Computed values

monoclinic Co3 Fe1 Ni2 (P2/m, monoclinic)
functional: PBEsol+SOC
net magnetic moment: 1.4 μB per atom

tetragonal Cr1 O2 Sb2 Te3 (I4/mmm, tetragonal), on the lattice of Sb2CrO2Se3
functional: HISS
net magnetic moment: 0.4 μB per atom

Cs2CoRhS4 (Imm2)
functional: optB86b-vdW
net magnetic moment: 0.2 μB per atom

cubic Ni3 Zn1 (Pm-3m, cubic), on the lattice of Ni3Al
functional: LDA
net magnetic moment: 0.3 μB per atom

Sr2RuTlO6 (Fm-3m)
functional: r²SCAN
remark: not the ground state
net magnetic moment: 0.3 μB per atom

V3Ga (Pm-3n), on the lattice of Nb3Ga
functional: mBEEF
net magnetic moment: 0.7 μB per atom

TiCuAu (I4mm)
functional: LDA
net magnetic moment: 0.0 μB per atom

hexagonal Co3N, +1.5% uniaxial strain along [0001]
functional: PBEsol+SOC
net magnetic moment: 0.7 μB per atom

monoclinic Cr1 Li3 Mo2 O6 (C2/m, monoclinic)
functional: r2SCAN+SOC
remark: not the ground state; doubtful
net magnetic moment: 0.1 μB per atom

cubic Ni1 Pt2 Ru1 (Fm-3m, cubic)
functional: r²SCAN
net magnetic moment: 0.7 μB per atom

monoclinic Ni2 Rh1 Y1 (C2/m, monoclinic)
functional: GGA-PBEsol
net magnetic moment: 0.2 μB per atom

HfVPtS6 (P3m1)
functional: HSE
net magnetic moment: 0.1 μB per atom

tetragonal Cd1 Ni6 Ti1 (P4/mmm, tetragonal)
functional: GGA-PBEsol
net magnetic moment: 0.1 μB per atom

RuNiCu (P4mm)
functional: r²SCAN
net magnetic moment: 0.4 μB per atom

1T-VTe2 (P-3m1), +2.25% shear strain between [1-100] and [11-20]
functional: r²SCAN
net magnetic moment: 0.4 μB per atom

trigonal C1 N2 Ta2 Ti1 (P3m1, trigonal), on the lattice of TiW2CN2
functional: GGA-PBEsol
net magnetic moment: 0.1 μB per atom